Q: What does DFT-LDA give for wurtzite AlN with 16.7% Zn and 16.7% Si on the cation sublattice (zero stress, single Al32Zn8Si8N48 SQS, monodomain state) (remark: not checked against measurements)?
A: The elastic constant C11 is 379 GPa, the elastic constant C12 is 141 GPa, the elastic constant C13 is 112 GPa, the elastic constant C33 is 383 GPa and the elastic constant C44 is 105 GPa.

Task: estimate the r2SCAN+rVV10 result for wurtzite-structure GaN (ε_biax = -1%, (0001) film, single ferroelectric domain) (remark: not checked against measurements).
Answer: elastic constant C11 382 GPa, elastic constant C12 153 GPa, elastic constant C13 103 GPa, elastic constant C33 426 GPa and elastic constant C44 95 GPa

Q: What does DFT-LDA give for w-Al0.75Sc0.25N with 6.25% Zr and 2.08% compensating vacancies on the cation sublattice ((0001) film, equibiaxial strain -2%, one SQS realization (Al32Sc12Zr3N48), single polarization domain) (remark: not checked against measurements)?
A: The elastic constant C11 is 313 GPa, the elastic constant C12 is 174 GPa, the elastic constant C13 is 137 GPa, the elastic constant C33 is 229 GPa and the elastic constant C44 is 89 GPa.

Task: estimate the DFT-LDA result for gadolinium-doped wurtzite AlN (16.7% of cation sites) ((0001) film, equibiaxial strain -1%, one SQS realization (Al40Gd8N48), single polarization domain) (remark: not checked against measurements).
Answer: elastic constant C11 316 GPa, elastic constant C12 150 GPa, elastic constant C13 124 GPa, elastic constant C33 308 GPa and elastic constant C44 83 GPa

Task: estimate the DFT-LDA result for wurtzite GaN with 8.33% Ca and 8.33% Zr on the cation sublattice ((0001) film, equibiaxial strain 0%, one SQS realization (Ga40Ca4Zr4N48), single polarization domain) (remark: not checked against measurements).
Answer: elastic constant C11 298 GPa, elastic constant C12 137 GPa, elastic constant C13 113 GPa, elastic constant C33 297 GPa and elastic constant C44 77 GPa

Q: What does DFT (PBEsol) give for polar orthorhombic (Pca21) HfO2 with Mg on 3.12% of the cation sites and compensating vacancies on 1.56% of the O sites (biaxially strained (0%) (111) film, one Hf31MgO63 special quasi-random supercell, monodomain state, direction 1 the long axis and direction 3 the polar axis, with P measured from fluorite) (remark: not checked against measurements)?
A: The elastic constant C11 is 371 GPa, the elastic constant C22 is 385 GPa, the elastic constant C33 is 384 GPa, the elastic constant C23 is 128 GPa, the elastic constant C13 is 114 GPa and the elastic constant C12 is 143 GPa.

Q: What does DFT-LDA give for polar orthorhombic (Pca21) Hf0.5Zr0.5O2 with Sr on 3.12% of the cation sites and compensating vacancies on 1.56% of the O sites ((001) film at -1% biaxial strain, one quasi-random Zr16Hf15SrO63 cell, single domain, axis 1 the long one and 3 along the polarization as counted from fluorite) (remark: not checked against measurements)?
A: The elastic constant C11 is 423 GPa, the elastic constant C22 is 383 GPa, the elastic constant C33 is 388 GPa, the elastic constant C23 is 136 GPa, the elastic constant C13 is 142 GPa and the elastic constant C12 is 183 GPa.

Q: What does r2SCAN+rVV10 give for wurtzite GaN with Be on 4.17% of the cation sites and Ti on 4.17% of the cation sites (stress-free, one quasi-random Ga44Be2Ti2N48 cell, single domain) (remark: not checked against measurements)?
A: The elastic constant C11 is 356 GPa, the elastic constant C12 is 136 GPa, the elastic constant C13 is 102 GPa, the elastic constant C33 is 389 GPa and the elastic constant C44 is 95 GPa.

Q: What does DFT (PBEsol) give for lutetium-doped wurtzite Al0.67Sc0.33N (12.5% of cation sites) (zero stress, single Al26Sc16Lu6N48 SQS, monodomain state) (remark: not checked against measurements)?
A: The elastic constant C11 is 266 GPa, the elastic constant C12 is 153 GPa, the elastic constant C13 is 133 GPa, the elastic constant C33 is 150 GPa and the elastic constant C44 is 100 GPa.

Task: estimate the r2SCAN+rVV10 result for wurtzite ZnO ((0001) film at +1% biaxial strain, single domain) (remark: not checked against measurements).
Answer: elastic constant C11 209 GPa, elastic constant C12 129 GPa, elastic constant C13 114 GPa, elastic constant C33 202 GPa and elastic constant C44 39 GPa

Task: estimate the r2SCAN+rVV10 result for Zn-doped wurtzite Al0.75Sc0.25N with 6.25% cation substitution and compensating N vacancies on 2.08% of N sites (zero stress, single Al33Sc12Zn3N47 SQS, monodomain state) (remark: not checked against measurements).
Answer: elastic constant C11 304 GPa, elastic constant C12 140 GPa, elastic constant C13 121 GPa, elastic constant C33 239 GPa and elastic constant C44 92 GPa

Q: What does DFT-LDA give for polar orthorhombic (Pca21) Hf0.5Zr0.5O2 with Te on 12.5% of the cation sites (stress-free, one quasi-random Hf14Zr14Te4O64 cell, single domain, axis 1 the long one and 3 along the polarization as counted from fluorite) (remark: not checked against measurements)?
A: The elastic constant C11 is 378 GPa, the elastic constant C22 is 363 GPa, the elastic constant C33 is 357 GPa, the elastic constant C23 is 131 GPa, the elastic constant C13 is 128 GPa and the elastic constant C12 is 166 GPa.

Q: What does DFT-LDA give for polar orthorhombic (Pca21) Hf0.5Zr0.5O2 with Al on 6.25% of the cation sites and compensating vacancies on 1.56% of the O sites (biaxially strained (0%) (111) film, one Hf15Zr15Al2O63 special quasi-random supercell, monodomain state, direction 1 the long axis and direction 3 the polar axis, with P measured from fluorite) (remark: not checked against measurements)?
A: The elastic constant C11 is 362 GPa, the elastic constant C22 is 401 GPa, the elastic constant C33 is 400 GPa, the elastic constant C23 is 140 GPa, the elastic constant C13 is 119 GPa and the elastic constant C12 is 148 GPa.

Task: estimate the DFT (r2SCAN) result for polar orthorhombic (Pca21) ZrO2 with Ce on 12.5% of the cation sites ((001) film at 0% biaxial strain, one quasi-random Zr28Ce4O64 cell, single domain, axis 1 the long one and 3 along the polarization as counted from fluorite) (remark: not checked against measurements).
Answer: elastic constant C11 326 GPa, elastic constant C22 375 GPa, elastic constant C33 372 GPa, elastic constant C23 132 GPa, elastic constant C13 107 GPa and elastic constant C12 131 GPa

Q: What does DFT (r2SCAN) give for polar orthorhombic (Pca21) Hf0.5Zr0.5O2 with Y on 6.25% of the cation sites and compensating vacancies on 1.56% of the O sites (unstressed, one Hf15Zr15Y2O63 special quasi-random structure, single-domain, long axis labelled 1, positive 3 along the polarization relative to the fluorite parent phase) (remark: not checked against measurements)?
A: The elastic constant C11 is 354 GPa, the elastic constant C22 is 384 GPa, the elastic constant C33 is 383 GPa, the elastic constant C23 is 127 GPa, the elastic constant C13 is 108 GPa and the elastic constant C12 is 140 GPa.

Q: What does DFT (r2SCAN) give for titanium-doped HfO2 in the polar Pca2_1 phase, Ti on 12.5% of cation sites (unstressed, one Hf28Ti4O64 special quasi-random structure, single-domain, long axis labelled 1, positive 3 along the polarization relative to the fluorite parent phase) (remark: not checked against measurements)?
A: The elastic constant C11 is 262 GPa, the elastic constant C22 is 388 GPa, the elastic constant C33 is 382 GPa, the elastic constant C23 is 109 GPa, the elastic constant C13 is 52 GPa and the elastic constant C12 is 88 GPa.

Task: estimate the DFT (r2SCAN) result for cation-substituted wurtzite AlN with 12.5 Mg and 12.5 Zr atoms per 100 cation sites and the dopants filling neighboring c-plane layers one at a time (fully relaxed Al36Mg6Zr6N48 supercell, single-domain) (remark: not checked against measurements).
Answer: elastic constant C11 332 GPa, elastic constant C12 119 GPa, elastic constant C13 110 GPa, elastic constant C33 316 GPa and elastic constant C44 74 GPa

Q: What does DFT (r2SCAN) give for polar orthorhombic (Pca21) Hf0.5Zr0.5O2 with N on 9.38% of the anion sites and compensating vacancies on 4.69% of the O sites (unstressed, one Hf16Zr16O55N6 special quasi-random structure, single-domain, long axis labelled 1, positive 3 along the polarization relative to the fluorite parent phase) (remark: not checked against measurements; a more distorted form of the stress-free polar phase is lower)?
A: The elastic constant C11 is 364 GPa, the elastic constant C22 is 413 GPa, the elastic constant C33 is 395 GPa, the elastic constant C23 is 139 GPa, the elastic constant C13 is 116 GPa and the elastic constant C12 is 145 GPa.

Task: estimate the hybrid DFT (HSE06) result for ZrO2 doped with 12.5% Mo (cation-site basis) in the polar orthorhombic Pca2_1 phase, with 6.25% cation vacancies (cation-site basis) as charge compensation (unstressed, one Zr26Mo4O64 special quasi-random structure, single-domain, long axis labelled 1, positive 3 along the polarization relative to the fluorite parent phase) (remark: not checked against measurements; the polar phase is strongly distorted).
Answer: elastic constant C11 189 GPa, elastic constant C22 310 GPa, elastic constant C33 313 GPa, elastic constant C23 112 GPa, elastic constant C13 57 GPa and elastic constant C12 85 GPa

Q: What does DFT (PBEsol) give for polar orthorhombic (Pca21) Hf0.5Zr0.5O2 with Ce on 6.25% of the cation sites ((111) film at +2% biaxial strain, one quasi-random Hf15Zr15Ce2O64 cell, single domain, axis 1 the long one and 3 along the polarization as counted from fluorite) (remark: not checked against measurements)?
A: The elastic constant C11 is 294 GPa, the elastic constant C22 is 361 GPa, the elastic constant C33 is 356 GPa, the elastic constant C23 is 115 GPa, the elastic constant C13 is 85 GPa and the elastic constant C12 is 110 GPa.

Task: estimate the DFT (PBEsol) result for polar orthorhombic (Pca21) HfO2 with In on 6.25% of the cation sites and compensating vacancies on 1.56% of the O sites (biaxially strained (+2%) (111) film, one Hf30In2O63 special quasi-random supercell, monodomain state, direction 1 the long axis and direction 3 the polar axis, with P measured from fluorite) (remark: not checked against measurements).
Answer: elastic constant C11 296 GPa, elastic constant C22 363 GPa, elastic constant C33 367 GPa, elastic constant C23 114 GPa, elastic constant C13 85 GPa and elastic constant C12 110 GPa

Task: estimate the DFT (r2SCAN) result for ZrO2 (polar orthorhombic, Pca2_1) co-doped with La on 12.5% and Ce on 6.25% of cation sites, with charge-compensating vacancies on 3.12% of the O sublattice (unstressed, one Zr26La4Ce2O62 special quasi-random structure, single-domain, long axis labelled 1, positive 3 along the polarization relative to the fluorite parent phase) (remark: not checked against measurements; the polar phase is strongly distorted).
Answer: elastic constant C11 302 GPa, elastic constant C22 357 GPa, elastic constant C33 356 GPa, elastic constant C23 131 GPa, elastic constant C13 105 GPa and elastic constant C12 117 GPa

Task: estimate the r2SCAN+rVV10 result for polar orthorhombic (Pca21) ZrO2 with Mg on 9.38% of the cation sites and compensating vacancies on 4.69% of the O sites (unstressed, one Zr29Mg3O61 special quasi-random structure, single-domain, long axis labelled 1, positive 3 along the polarization relative to the fluorite parent phase) (remark: not checked against measurements; a more distorted form of the stress-free polar phase is lower).
Answer: elastic constant C11 307 GPa, elastic constant C22 370 GPa, elastic constant C33 356 GPa, elastic constant C23 121 GPa, elastic constant C13 90 GPa and elastic constant C12 124 GPa

Task: estimate the r2SCAN+rVV10 result for lanthanum-doped wurtzite Al0.67Sc0.33N (8.33% of cation sites) (zero stress, single Al28Sc16La4N48 SQS, monodomain state) (remark: not checked against measurements).
Answer: elastic constant C11 254 GPa, elastic constant C12 139 GPa, elastic constant C13 121 GPa, elastic constant C33 213 GPa and elastic constant C44 81 GPa